Formula, System, Functional, Remark, Result
beta-silicon nitride, "boron–oxygen defect pair (B(Si)–O(N)), N site, CN = 3 (Si), d_avg = 1.74 Å, M = 1 μB (q = -1), 0 μB (q = -2), metastable at q = -2", HISS, one charge is never the lowest (negative U); the pair isn't bound at some charges; this method missed its lab check, (2-/-) charge transition level above the VBM 5.92 eV; (2-/-) charge transition level below the CBM 0.70 eV
"fluorinated wurtzite ZnO(0001), with 5.6 bridging F per nm²", "band of the symmetric Zn-F stretch of F bonded to three Zn (6 modes per cell), 1.1 nm² supercell", GGA-PBEsol, "not checked against measurements; the slab has an unscreened polarization field; less sure, as it couples to atoms that were held; rough, from few k-points", in-plane IR intensity per cell (x + y) 58 km/mol